Simulation summary

When monoclinic Y2ZrSiO7 [Cm] is calculated with r2SCAN+rVV10, the volume is 14.5 Å³/atom.

We ran PBEsol on rhombohedral ordered TiS1.75Se0.25 [R3m] and found that its volume is 18.9 Å³/atom.

When Al4PAs3 [Amm2] is calculated with PBE, the volume is 22.9 Å³/atom.

We ran LAK on rhombohedral ordered AlP0.5As0.5 [R3m] and found that its volume is 22.1 Å³/atom.

We ran PBE+D3(BJ) on TiH2Br2 [Cmmm] and found that its volume is 22.1 Å³/atom.

When MnFe2Ni3 [P4/mmm] (-0.5% biaxial strain in the (001) plane) is calculated with MEAM (force field), the volume is 11.5 Å³/atom.

When CsCl-type caesium bromide is calculated with SCAN, the volume is 39.8 Å³/atom.

When rhombohedral In3Al4P3As4 [R3m] (at 4.5 GPa) is calculated with PET-OMAD-S+D3(BJ) (machine-learned potential), the volume is 22.0 Å³/atom.